Simulation summary

According to HSE06-D3(BJ)//r²SCAN+rVV10, the ligand transfer F* + SiCl2(CH3)2 → Cl* + SiFCl(CH3)2, which hands Cl to a top Pb atom (originally bonded to 7 F) on β-PbF2(111) surface (1.35 nm² supercell) (remark: not checked against measurements) has an adsorption energy E_ads prior to reaction, with negative values for exothermic adsorption of -0.79 eV.
According to rev-vdW-DF2//r²SCAN+rVV10, the reaction Sn(NMe2)4 → Sn(NMe2)3* + NMe2* (dissociative adsorption) on bare TiO2(101) in the anatase structure (cell area 1.16 nm²) (remark: not checked against measurements) has a binding energy of the reactant to the surface (negative if bound) of -2.06 eV, an energy of reaction from isolated reactants to product of -2.03 eV and a ΔE_rxn relative to the separated reactants, best site found of -2.45 eV.
At the HSE06-D3(BJ)//r²SCAN+rVV10 level, the etch step (*Ge)SiI3 + HCl(g) → *GeH + SiI3Cl(g) (HCl breaking the last Si-Ge back bond) on Ge(111) surface with each topmost Ge atom bonded to one H atom (cell area 1.25 nm²) (remark: not checked against measurements) shows an adsorption energy ΔE_ads of the unreacted species (more negative = more strongly bound) of -0.27 eV, a relative energy of the separated products (separated reactants = 0) of 0.28 eV, an energy of the adsorbed products relative to the separated reactants of -0.32 eV and a desorption energy of the gas-phase product of 0.61 eV.
At the r²SCAN+rVV10 level, the etch step (*Si)2(*SiI)SiI + HCl(g) → (*Si)2SiICl + *SiHI (HCl breaking the Si-Si dimer bond) on I/Si(100)-(2×1) with I-Si-Si-I dimers (cell area 1.18 nm²) (remark: not checked against measurements; includes the strain of a crowded layer) shows an adsorption energy ΔE_ads of the unreacted species (more negative = more strongly bound) of -0.22 eV and an E(product) − E(separated reactants) of 1.15 eV.
According to rev-vdW-DF2//r²SCAN+rVV10, the reaction O-H* + GaEt3 → O-GaEt2* + C2H6 (first ligand exchange) on a-InGaZnO4 at a surface coverage of 6.9 OH/nm² (cell area 1.16 nm²) (remark: not checked against measurements; one patch of a glass that a learned potential made) has a binding energy of the reactant to the surface (negative if bound) of -1.29 eV, a ΔE from infinitely separated reactants to infinitely separated products of -2.12 eV, a reaction energy from separated reactants to separated products at the most favorable site found of -2.17 eV, a ΔE (separated reactants → adsorbed products, before desorption) of -2.37 eV and a desorption energy of the gas-phase product of 0.26 eV.
At the HSE06-D3(BJ)//r²SCAN+rVV10 level, the reaction O-H* + InEt3 → O-InEt2* + C2H6 (first ligand exchange) on hydroxylated α-Al2O3(0001) surface bearing 15.3 bridging OH per nm² (cell area 1.37 nm²) (remark: not checked against measurements) shows a binding energy of the reactant to the surface (negative if bound) of -1.52 eV, a ΔE from infinitely separated reactants to infinitely separated products of -1.89 eV, a ΔE (separated reactants → adsorbed products, before desorption) of -2.20 eV and a desorption energy of the gas-phase product of 0.31 eV.
According to RPBE//r²SCAN+rVV10, the reaction Te(C2H5)2(g) → TeC2H5* + C2H5* (dissociative adsorption; TeC2H5 goes to the As atom and C2H5 to the Al atom) at two bonded surface atoms (bare Al and bare As) on clean AlAs(110) (1.36 nm² cell) (remark: not checked against measurements) has a binding energy of the reactant to the surface (negative if bound) of -0.52 eV and an energy of reaction from isolated reactants to product of -0.54 eV.
At the r²SCAN+rVV10 level, the reaction Ga(CH3)3(g) → Ga(CH3)2* + CH3* (dissociative adsorption; Ga(CH3)2 goes to the Sb atom and CH3 to the Ga atom) at two bonded surface atoms (bare Ga and bare Sb) on clean (110)-oriented GaSb surface (1.58 nm² supercell) (remark: not checked against measurements) shows an E_ads of the unreacted molecule (negative = bound) of -0.88 eV and an energy of the product relative to the separated reactants of -1.23 eV.
At the HSE06-D3(BJ)//r²SCAN+rVV10 level, the etch step *GaBr + HBr(g) → *GaBr-Br + H (on 1 As), where Br is shared with Ga (HBr splitting its H-Br bond; once the site has reacted with 1 HBr) on bare In0.5Ga0.5As(110) (1.46 nm² cell) (remark: not checked against measurements; the alloy is an ordered stand-in) shows an adsorption energy ΔE_ads of the unreacted species (more negative = more strongly bound) of -0.76 eV and an E(product) − E(separated reactants) of -0.58 eV.
According to HSE06-D3(BJ)//r²SCAN+rVV10, the ligand transfer F* + SiHCl3 → Cl* + SiHFCl2, which hands Cl to a top Zn atom (originally bonded to 4 F and 1 O) on fluorine-passivated wurtzite ZnO(10-10) with 11.9 fluorine atoms per nm² (1.34 nm² supercell) (remark: not checked against measurements; the surface is metastable, as it has a lower form) has an adsorption energy E_ads prior to reaction, with negative values for exothermic adsorption of -0.55 eV.
At the r²SCAN+rVV10 level, the ligand transfer F* + NbCl5 → Cl* + NbFCl4, which hands Cl to a top Al atom (originally bonded to 6 F) on 6-fold site of α-AlF3(01-12) (1.92 nm² supercell) (remark: not checked against measurements) shows an adsorption energy E_ads prior to reaction, with negative values for exothermic adsorption of -1.80 eV, a ΔEr from isolated reactants to desorbed products of 0.11 eV, a reaction energy before product desorption, relative to the separated reactants of -1.58 eV and a product desorption energy of 1.68 eV.
According to RPBE//r²SCAN+rVV10, the reaction O-SnMe(NMe2)2* + H2O → O-SnMe(NMe2)(OH)* + HNMe2 (co-reactant's ligand exchange; following O-H* + SnMe(NMe2)3 → O-SnMe(NMe2)2* + HNMe2; the grafted Sn is bonded to one O and one OH of the surface) on β-phase Ga2O3(010) surface after hydroxylation, with areal densities of 5.8 nm⁻² for terminal OH and 5.8 nm⁻² for bridging OH (1.37 nm² supercell) (remark: not checked against measurements) has an E_ads of the unreacted molecule (negative = bound) of -0.02 eV, a reaction energy after desorption of the gaseous product, relative to the separated reactants of -1.44 eV, a reaction energy at the most stable site found, from separated reactants to separated products of -1.59 eV and a reaction energy ΔE, separated reactants → adsorbed products (before desorption) of -0.21 eV.
At the r²SCAN+rVV10 level, the reaction H2(g) + Cl* → H* + HCl(g) (exchange with a surface group; the molecule's H atom bonds to the surface group's Cl atom, and the rest of the molecule stays on the surface) at a surface Ga atom on otherwise uncovered (10-10) surface of GaN (neighbouring N site occupied by H, cell area 1.32 nm²) (remark: not checked against measurements) shows an E_ads of the unreacted molecule (negative = bound) of -0.19 eV and a reaction energy after desorption of the gaseous product, relative to the separated reactants of 1.24 eV.
At the r²SCAN+rVV10 level, the reaction O-SiH2(NHtBu)* + MeOH → O-SiH2(OMe)* + tBuNH2 (co-reactant's ligand exchange; following O-H* + SiH2(NHtBu)2 → O-SiH2(NHtBu)* + tBuNH2; the grafted Si is bonded to one O of the surface) on α-cristobalite SiO2(101) with 4.9 single silanols per nm² (1.63 nm² cell) (remark: not checked against measurements) shows a binding energy of the reactant to the surface (negative if bound) of -0.86 eV, a ΔE from infinitely separated reactants to infinitely separated products of -0.14 eV and a reaction energy from separated reactants to separated products at the most favorable site found of -0.26 eV.
At the r²SCAN+rVV10 level, the ligand transfer F* + SiCl2(CH3)2 → Cl* + SiFCl(CH3)2, which hands Cl to a top Si atom (originally bonded to 3 N and 1 F) on β-Si3N4(0001) at a coverage of 6.0 F nm⁻² plus 6.0 NH nm⁻² (1.50 nm² supercell) (remark: not checked against measurements) shows an adsorption energy E_ads prior to reaction, with negative values for exothermic adsorption of -0.42 eV, a ΔEr from isolated reactants to desorbed products of 0.19 eV, a reaction energy before product desorption, relative to the separated reactants of -0.35 eV and a product desorption energy of 0.54 eV.
At the rev-vdW-DF2//r²SCAN+rVV10 level, the reaction Si2H6 → SiH3* + SiH3* (dissociative adsorption) on bare Cu(111) (0.88 nm² cell) (remark: not checked against measurements) shows an E_ads of the unreacted molecule (negative = bound) of -0.85 eV, an energy of the product relative to the separated reactants of -0.71 eV and a ΔE_rxn from the separated reactants to the product, at the most favourable site found of -1.16 eV.
At the rev-vdW-DF2//r²SCAN+rVV10 level, the reaction Ti(NMe2)4 → Ti(NMe2)3* + NMe2* (dissociative adsorption) on adsorbate-free InP(110) (1.47 nm² supercell) (remark: not checked against measurements) shows an E_ads of the unreacted molecule (negative = bound) of -1.21 eV, an energy of the product relative to the separated reactants of -0.81 eV and a ΔE_rxn from the separated reactants to the product, at the most favourable site found of -0.80 eV.
At the rev-vdW-DF2//r²SCAN+rVV10 level, the reaction GeH4(g) + H* → GeH3* + H2(g) (exchange with a surface group; the molecule's Ge atom gives one of its own H atoms to the leaving group, and takes the surface's) at a surface Sn atom next to Ge on H-covered Ge(001)-2×1 (2.56 nm² cell) (remark: not checked against measurements) shows an E_ads of the unreacted molecule (negative = bound) of -0.19 eV and a reaction energy at the most stable site found, from separated reactants to separated products of -0.58 eV.
At the rev-vdW-DF2//r²SCAN+rVV10 level, the etch step (*Ge)2(*GeH)Si(OH) + HBr(g) → (*Ge)2SiBr(OH) + *GeH2 (HBr breaking the Si-Ge dimer bond) on (100) surface of Si0.5Ge0.5 whose dimers each carry OH on silicon and H on germanium, on alternate sides of the row (Si site with initial bond lengths Si-O 1.66 Å and Si-Ge 2.39, 2.39, 2.46 Å, breaking the 2.46 Å bond, 1.22 nm² cell) (remark: not checked against measurements; one random arrangement of the alloy) shows an adsorption energy ΔE_ads of the unreacted species (more negative = more strongly bound) of -0.45 eV and an E(product) − E(separated reactants) of -0.95 eV.
According to RPBE//r²SCAN+rVV10, the ligand transfer F* + AlCl(CH3)2 → CH3* + AlFCl(CH3), which hands CH3 to the added Ga atom (originally bonded to 6 F) on GaF3(01-12) carrying one additional GaF3 formula unit (2.01 nm² supercell) (remark: not checked against measurements) has an adsorption energy E_ads prior to reaction, with negative values for exothermic adsorption of -1.07 eV, a ΔEr from isolated reactants to desorbed products of -1.53 eV, a reaction energy before product desorption, relative to the separated reactants of -1.19 eV and a product desorption energy of -0.34 eV.
At the HSE06-D3(BJ)//r²SCAN+rVV10 level, the reaction O-Ta(NtBu)(NEt2)2* + H2O → O-Ta(NtBu)(NEt2)(OH)* + HNEt2 (co-reactant's ligand exchange; following O-H* + Ta(NtBu)(NEt2)3 → O-Ta(NtBu)(NEt2)2* + HNEt2; the grafted Ta is bonded to one O of the surface) on OH-terminated amorphous Ta2O5 (4.7 OH/nm²) (1.27 nm² supercell) (remark: not checked against measurements; one patch of a glass that a learned potential made; the starting surface has a lower form) shows an E_ads of the unreacted molecule (negative = bound) of -0.71 eV, a reaction energy after desorption of the gaseous product, relative to the separated reactants of -0.34 eV, a reaction energy ΔE, separated reactants → adsorbed products (before desorption) of -1.11 eV and a desorption energy of the gaseous product of 0.77 eV.
At the RPBE//r²SCAN+rVV10 level, the reaction SiH2Cl2(g) + H* → SiH2Cl* + HCl(g) (exchange with a surface group; the molecule's Si atom gives one of its own H atoms to the leaving group, and takes the surface's) at a surface Si atom on hydrogen-terminated 4H-SiC(11-20) surface (cell area 1.07 nm²) (remark: not checked against measurements) shows a binding energy of the reactant to the surface (negative if bound) of 0.16 eV, a ΔE from infinitely separated reactants to infinitely separated products of 1.25 eV, a ΔE (separated reactants → adsorbed products, before desorption) of 1.26 eV and a desorption energy of the gas-phase product of -0.02 eV.
At the HSE06-D3(BJ)//r²SCAN+rVV10 level, the reaction AsH3(g) → AsH2* + H* (dissociative adsorption; AsH2 goes to the Ga atom and H to the N atom) at two bonded surface atoms (bare Ga and bare N) on clean (110)-oriented GaAs surface (1.35 nm² supercell) (remark: not checked against measurements) shows an E_ads of the unreacted molecule (negative = bound) of -0.84 eV and an energy of the product relative to the separated reactants of -2.01 eV.
According to HSE06-D3(BJ)//r²SCAN+rVV10, the reaction Bi(CH3)3(g) → Bi(CH3)2* + CH3* (dissociative adsorption; Bi(CH3)2 goes to the P atom and CH3 to the Ga atom) at two bonded surface atoms (bare Ga and bare P) on adsorbate-free GaP(110) (cell area 1.25 nm²) (remark: not checked against measurements) has a binding energy of the reactant to the surface (negative if bound) of -1.23 eV and an energy of reaction from isolated reactants to product of -1.97 eV.